Calculated properties

Compound; Symmetry; Theory; Result; measured
Ag; Immm; r2SCAN+rVV10; "density 9.89 g/cm3; energy above the lowest-energy combination of other phases 64 meV/atom; cohesive energy of the solid 3.11 eV/atom; DOS at the Fermi level 0.25 per eV per atom"; Ag (Fm-3m): density 10.5 g/cm³ (pure), cohesive energy 2.95 eV per atom (0 K)
LiTi4S8; F-43m; r²SCAN; "density 3.02 g/cm3; energy above the lowest-energy combination of other phases 22 meV/atom; cohesive energy of the solid 4.92 eV/atom; DOS at the Fermi level 0.43 per eV per atom"; -
cubic Ag2S; I4_132; r2SCAN+rVV10; "density 7.27 g/cm3; energy above the lowest-energy combination of other phases 11 meV/atom; cohesive energy of the solid 3.23 eV/atom"; Ag2S (P21/c): density 7.23 g/cm³ (298 K), cohesive energy 3.03 eV per atom (heats of formation)
triclinic CsAgTe; P-1; r2SCAN+rVV10; "density 5.29 g/cm3; energy above the lowest-energy combination of other phases 23 meV/atom; cohesive energy of the solid 2.89 eV/atom"; -